First-principles data

crystal, symmetry, system, functional, remark, result
Cs2LiYF6, Fm-3m, -, DFT-LDA, -, density 5.063 g/cm³; mean distance to the nearest neighbour 2.301 Å; lattice constant a 8.545 Å; mean distance from the Li site to its 6 nearest neighbours 2.116 Å
Ti4WC5, R-3m, biaxially strained by +1.6% in the (0001) plane, GGA-PBE, -, lattice constant a 3.114 Å; lattice constant c 37.37 Å; density 6.911 g/cm³; mean distance to the nearest neighbour 2.180 Å; shortest distance from W to its first shell of neighbours 2.186 Å; longest distance from W to its first shell of neighbours 2.186 Å
BaSr2Ru3O9, Cmmm, biaxially strained by -4.5% in the (100) plane, GGA-PBE, doubtful, largest spin moment on one atom 0.749 μB
Zn2PI, R3m, -, HSE06@PBE, -, calculated smallest direct gap 1.812 eV
TiSiO4, P2, biaxially strained by +1% in the (010) plane, DFT-LDA, -, calculated band gap 3.6 eV
SrAl2TiO6, P4/mmm, -, GGA-PBE, without LO-TO splitting, top optical phonon 868 cm-1
AlHf2NbO8, Cmm2, with the lattice vectors of VHf2NbO8, GGA-PBEsol, -, mean distance to the nearest neighbour 1.981 Å; mean distance from the Al site to its 6 nearest neighbours 1.973 Å
BaCuRuAs2, I-4m2, -, GGA-PBEsol, -, volume 21 Å³/atom
ordered MgSn0.5Ge0.5O3, R3, -, rigid-ion Morse (force field), -, elastic constant C44 107.8 GPa; Poisson's ratio (Hill average) 0.276; longitudinal speed of sound in a polycrystal 8.018 km/s; transverse speed of sound in a polycrystal 4.462 km/s; elastic Debye temperature 677.9 K
ScGe2InTe5, P3m1, under an applied pressure of 1 GPa, optB88-vdW, -, volume 30 Å³/atom
hexagonal K3Bi, P6_3/mmc, with the lattice vectors of K3Sb, PBE0, -, calculated smallest direct gap 1.197 eV
CrNb3N4, R-3m, -, PW91, -, density of states within about 0.2 eV of the Fermi level 0.492 states/eV per atom; spin polarisation near the Fermi level 1.12 %; largest spin moment on one atom 2.210 μB